HSE06 run on lithium calcium silicate (I4̄2m), temperature: 300 finished: BTE-predicted c-direction phonon thermal conductivity κph at 300 K in HSE06 = 4.76 W/(m K)
r²SCAN run on ThSn₂O₆ (C2/m) finished: net magnetic moment μ = 0.00 μ_B/atom